Calculated properties

Compound & Symmetry & Case & Method & Remark & Result \\
\hline
LaSc2In3 & P4/mmm & - & DFT (LDA) & - & electronic density of states near the Fermi level (within about 0.2 eV) 0.678 states/eV per atom \\
LaIrCoO6(11-20) & P312 & film thickness 10.1 Å & DFT-r2SCAN & doubtful: the run may have ended in a false, metastable or unconverged electronic or spin state & electronic density of states near the Fermi level (within about 0.2 eV) 0.287 states/eV per atom; spin polarization near the Fermi level -4.67 % \\
Ba2IrO4(001) & I4/mmm & film thickness 13.2 Å & DFT-PBEsol & - & electronic density of states near the Fermi level (within about 0.2 eV) 0.519 states/eV per atom \\
HfTiNbN3(11-20) & P3m1 & film thickness 9.3 Å & BLYP & - & electronic density of states near the Fermi level (within about 0.2 eV) 0.490 states/eV per atom \\